DFT results

crystal, space group, method, result, measured
ReMoSi3, "P4/nmm, #129", DFT-r2SCAN, ρ 9.13 g/cm³; energy above the convex hull of competing phases 61 meV atom⁻¹; cohesive energy (E_coh) 5.77 eV per atom; DOS at the Fermi level 0.28 per eV per atom, -
Zn2Pr4P2O5, "Cmce, #64", DFT-r2SCAN, ρ 6.20 g/cm³, -
Be3Ir2Rh2, "I4/mmm, #139", DFT-r2SCAN, ρ 13.16 g/cm³; energy above the convex hull of competing phases 7 meV atom⁻¹; cohesive energy (E_coh) 5.73 eV per atom; DOS at the Fermi level 0.55 per eV per atom, -
SnF3, "R-3, #148", r2SCAN+rVV10, ρ 4.62 g/cm³; energy above the convex hull of competing phases 37 meV atom⁻¹; cohesive energy (E_coh) 4.14 eV per atom, -
IrPtCl7F, "C2, #5", r2SCAN+rVV10, ρ 4.68 g/cm³; energy above the convex hull of competing phases 34 meV atom⁻¹; cohesive energy (E_coh) 3.13 eV per atom, -
In3BaI5, "Cmcm, #63", r2SCAN+rVV10, ρ 4.97 g/cm³; energy above the convex hull of competing phases 53 meV atom⁻¹; cohesive energy (E_coh) 2.91 eV per atom, -
Ta2NbBi, I4/mmm, r2SCAN+rVV10, ρ 12.50 g/cm³; cohesive energy (E_coh) 6.49 eV per atom; DOS at the Fermi level 0.93 per eV per atom, -
PdLa, "Fm-3m, #225", DFT-r2SCAN, ρ 7.45 g/cm³; energy above the convex hull of competing phases 71 meV atom⁻¹; cohesive energy (E_coh) 4.79 eV per atom; DOS at the Fermi level 0.59 per eV per atom, -
Sc2HCl, "P3m1, #156", BEEF-vdW, ρ 3.12 g/cm³; DOS at the Fermi level 0.34 per eV per atom, -
ScYSr3O6, "R-3c, #167", DFT-r2SCAN, ρ 5.00 g/cm³; energy above the convex hull of competing phases 29 meV atom⁻¹; cohesive energy (E_coh) 6.15 eV per atom, -
alpha-PbSnF4, P4/nmm, DFT-r2SCAN, ρ 6.84 g/cm³; energy above the convex hull of competing phases 4 meV atom⁻¹; cohesive energy (E_coh) 4.09 eV per atom, "density = 6.57 g/cm³ (tetragonal, X-ray density)"
Co2PrAs2, "I4/mmm, #139", DFT-r2SCAN, ρ 8.10 g/cm³; energy above the convex hull of competing phases 58 meV atom⁻¹; DOS at the Fermi level 0.42 per eV per atom, -